DFT results

## LaAuTl2 (space group I4/mmm)
isotropic Eliashberg theory in PBEsol results
superconducting transition temperature from isotropic Eliashberg theory: 2.4 K

## Sr6Y3Cu8FeO22 (space group Pmm2)
r2SCAN+U results
V/N: 12.3 Å3/atom